When the Si–H bond of SiH(GeH3)2–H, a SiGe cluster model, cleaved by OH⁻ with N(CH3)4⁺ in water (associative mechanism, not the lowest pathway located, 3 additional explicit waters, preformed etchant complex at 1 mol/L) is calculated with ωB97M-V/SMD//B3LYP-D4 (remark: this method missed its lab check), the Gibbs energy barrier at 25 °C (largest rise from the reactants or any minimum reached first) is 74.9 kJ/mol.

When the aqueous cleavage of the Si-N bond of SiF3-NHBH2 (a cluster model of SiBN) by OH⁻ (3 further explicit waters, etchant at 1 mol/L, an alternative to the lowest path found, associative path) is calculated with LC-ωPBE-D3(BJ)/SMD//B3LYP-D4 (remark: this method missed its lab check; ωB97M-V's Si-N barriers are far below those from measured etch rates), the Gibbs energy barrier at 25 °C (largest rise from the reactants or any minimum reached first) is 93.6 kJ/mol.

When the wet-etch step in which HBr in water breaks the Ge-Se bond of the GeSe cluster model GeH2(OH)-SeGeH3 (reactants plus 3 explicit H2O, preformed etchant complex conc. 1 M, direct non-adduct route) is calculated with r2SCAN-D4/SMD//B3LYP-D4 (remark: this method missed its lab check; the vibrations don't confirm a saddle), the Gibbs energy barrier at 25 °C (largest rise from the reactants or any minimum reached first) is 66.8 kJ/mol and the log10 of the Eyring rate per bond in s⁻¹ (25 °C, 1 mol/L of preassociated etchant) is 1.1.

When the aqueous cleavage of the Si-N bond of Si(NHSiH3)2(OH)-NHSiH3 (a cluster model of silicon nitride) by HO2⁻ (keeping its O-O bond) (3 further explicit waters, etchant at 1 mol/L, associative path) is calculated with LC-ωPBE-D3(BJ)/SMD//B3LYP-D4 (remark: this method missed its lab check; ωB97M-V's Si-N barriers are far below those from measured etch rates), the Gibbs energy barrier at 25 °C (largest rise from the reactants or any minimum reached first) is 55.5 kJ/mol and the log10 of the Eyring rate per bond in s⁻¹ (25 °C, 1 mol/L of etchant) is 3.1.

When the aqueous oxidation of the Si-Si bond of SiH2-SiH2 in the ring SiH2(SiH2)5 (a cluster model of amorphous silicon) by H2O2 (with 3 extra water molecules treated explicitly, 1 mol L⁻¹ etchant, oxidation via a multistep mechanism) is calculated with ωB97M-V/SMD//B3LYP-D4 (remark: this method missed its lab check), the Gibbs energy barrier at 25 °C (largest rise from the reactants or any minimum reached first) is 128.7 kJ/mol, the log10 of the Eyring rate per bond in s⁻¹ (25 °C, 1 mol/L of etchant) is -9.7 and the log10 of the second-order Eyring rate constant per bond in L mol⁻¹ s⁻¹ (25 °C, dilute limit) is -9.7.

When Si–C bond cleavage of Si(OH)2F–CH2SiH3, a SiC/SiCO cluster model, by two HF in aqueous solution (associative mechanism, not the lowest pathway located, 3 additional explicit waters, preformed etchant complex at 1 mol/L) is calculated with ωB97M-V/SMD//B3LYP-D4 (remark: this method missed its lab check), the Gibbs energy barrier at 25 °C (largest rise from the reactants or any minimum reached first) is 153.0 kJ/mol.

When OH⁻-mediated Ge–Si bond scission in the SiGe model cluster GeH2(SiH3)-SiH3 in water (4 additional explicit H₂O, etchant at 1 mol L⁻¹, alternative pathway (associative) rather than the lowest found) is calculated with ωB97M-V/SMD//B3LYP-D4 (remark: this method missed its lab check; ωB97M-V's barriers for Ge and SiGe are far above those from measured etch rates), the Gibbs energy barrier at 25 °C (largest rise from the reactants or any minimum reached first) is 120.0 kJ/mol.

When the breaking of the silicon–nitrogen bond of Si(CH3)2(NH2)-NHSiH3, a cluster mimicking SiCN, by the F⁻ anion with the NH4⁺ cation in water (associative mechanism, not the lowest pathway located, 3 additional explicit waters, preformed etchant complex at 1 mol/L) is calculated with ωB97M-V/C-PCM//B3LYP-D4 (remark: this method missed its lab check; ωB97M-V's Si-N barriers are far below those from measured etch rates), the Gibbs energy barrier at 25 °C (largest rise from the reactants or any minimum reached first) is 81.2 kJ/mol.

We ran ωB97M-V/SMD//B3LYP-D4 on SiH(OH)2-NHSiH3 + HO2⁻ (O-O intact) in aqueous solution, Si-N bond cleavage (silicon nitride cluster model) (with 3 extra explicit water molecules and 1 M etchant, via an associative route) (remark: this method missed its lab check; ωB97M-V's Si-N barriers are far below those from measured etch rates) and found that its Gibbs energy barrier at 25 °C (largest rise from the reactants or any minimum reached first) is 36.1 kJ/mol, its log10 of the Eyring rate per bond in s⁻¹ (25 °C, 1 mol/L of etchant) is 6.5 and its log10 of the second-order Eyring rate constant per bond in L mol⁻¹ s⁻¹ (25 °C, dilute limit) is 8.3.

When the wet hydrolysis step breaking the Si–C bond of SiF3–CH2F, a low-k film cluster model with or without prior plasma exposure (associative reaction in pure water with 3 more waters included explicitly) is calculated with r2SCAN-D4/SMD//B3LYP-D4 (remark: this method missed its lab check), the Gibbs energy barrier at 25 °C (largest rise from the reactants or any minimum reached first) is 113.2 kJ/mol and the log10 of the Eyring rate per bond in s⁻¹ (25 °C, in pure water) is -7.0.

When the wet-etch step in which H3PO4 in water breaks the Sc-N bond of the ScN cluster model ScF2(H2O)-NHSc(OH)2(H2O) (with 3 more explicit water molecules and 1 mol dm⁻³ etchant, entering group attaches to the metal first, not the most favourable route found) is calculated with LC-ωPBE-D3(BJ)/SMD//B3LYP-D4 (remark: this method missed its lab check; the metal has fewer neighbors than in many solids, so may react far more easily than its film; the metal may hold too few waters; ωB97M-V's barriers on metals are below measured ones; forms with a further bridge, which can be much lower, were left out), the Gibbs energy barrier at 25 °C (largest rise from the reactants or any minimum reached first) is 62.9 kJ/mol.

We ran ωB97M-V/SMD//B3LYP-D4 on Si–Si bond cleavage by water in the Si cluster model SiH(SiH3)2-SiH3 in the aqueous phase (alternative associative route rather than the lowest found, in neat water with 6 additional explicit waters) (remark: this method missed its lab check) and found that its Gibbs energy barrier at 25 °C (largest rise from the reactants or any minimum reached first) is 140.3 kJ/mol.

When the aqueous cleavage of the Si-Ge bond of Si(OH)-Ge at a corner of a ten-atom cage cut from silicon and capped with H, as on a (111) face, with Si elsewhere (a cluster model of SiGe) by HF2⁻ (3 additional explicit H₂O, etchant at 1 mol L⁻¹, alternative pathway (associative) rather than the lowest found) is calculated with ωB97M-V/C-PCM//B3LYP-D4 (remark: this method missed its lab check; ωB97M-V's barriers for Ge and SiGe are far above those from measured etch rates), the Gibbs energy barrier at 25 °C (largest rise from the reactants or any minimum reached first) is 65.7 kJ/mol.

We ran ωB97M-V/C-PCM//B3LYP-D4 on the wet-etch step in which H3PO4 in water breaks the Si-O bond of the SiO2 cluster model Si(OH)2F-OSi(OH)3 (with 2 extra explicit water molecules and 1 M etchant, via an associative route) (remark: this method missed its lab check) and found that its Gibbs energy barrier at 25 °C (largest rise from the reactants or any minimum reached first) is 56.1 kJ/mol and its log10 of the Eyring rate per bond in s⁻¹ (25 °C, 1 mol/L of etchant) is 3.0.

When H2O2 oxidation of the Si–H bond of the Si model cluster Si(SiH3)3–H in water (1 further explicit water, etchant at 1 mol/L, an alternative to the lowest path found, one-step oxidation) is calculated with r2SCAN-D4/SMD//B3LYP-D4 (remark: this method missed its lab check; a closed shell was kept, though an open one is lower), the Gibbs energy barrier at 25 °C (largest rise from the reactants or any minimum reached first) is 100.1 kJ/mol.

We ran ωB97M-V/C-PCM//B3LYP-D4 on the aqueous oxidation of the Ge-Ge bond of Ge(OH)2-Ge on an edge of a ten-atom cage cut from germanium and capped with H, as on a (100) face (a cluster model of germanium) by peracetic acid (with 3 extra water molecules treated explicitly, 1 mol L⁻¹ etchant, oxidation via a multistep mechanism) (remark: this method missed its lab check; B3LYP-D4 and ωB97M-V disagree, so the saddle may be misplaced; probably too high, as this functional overestimates saddles with a long O-O bond; ωB97M-V's barriers for Ge and SiGe are far above those from measured etch rates) and found that its Gibbs energy barrier at 25 °C (largest rise from the reactants or any minimum reached first) is 114.0 kJ/mol and its log10 of the Eyring rate per bond in s⁻¹ (25 °C, 1 mol/L of etchant) is -7.2.